When a free-standing 0.79 nm thick (0001) film of Co (P63/mmc) (4 atomic layers, with 9.6 N atoms/nm² adsorbed in an ordered layer on the top face) is calculated with DFT (PBEsol) (remark: a lower magnetic state may have been missed), the maximum atomic magnetic moment is 1.70 μB, the lowest signed atom-resolved magnetic moment (positive along the largest moment) is -0.04 μB and the sum of local magnetic moments per 9-atom cell is 11.23 μB.